Computed values

We ran NEVPT2 on α-Mg₂GeO₄ and found that its position of the ³T_2(³F) band of Ni²⁺ is 1.083 eV, its Ni²⁺ ³T_1(F) absorption band energy is 1.84 eV and its ligand-field excitation energy to the ³T_1(P) state of nickel(II) is 3.42 eV.
When tetragonal Cd1 Mg14 O16 Zn1 (P4/mmm, no. 123) is calculated with NEVPT2, the position of the ³T_2(³F) band of Ni²⁺ is 1.164 eV, the Ni²⁺ ³T_1(F) absorption band energy is 2.02 eV and the ligand-field excitation energy to the ³T_1(P) state of nickel(II) is 3.57 eV.